Simulation summary

fluorinated α-Al2O3(0001), with 15.3 F per nm², ligand transfer F* + SiCl4 → Cl* + SiFCl3, which hands Cl to a top Al atom (originally bonded to 3 O and 3 F; already with 1 Cl in place of as many F), 1.37 nm² cell by r2SCAN+rVV10 → Bader charge on the reacting Al atom in the transition state 2.57 e, Bader charge on the reacting F atom in the transition state -0.91 e, Bader charge on the reacting Si atom in the transition state 3.03 e, Bader charge on the reacting Cl atom in the transition state -0.75 e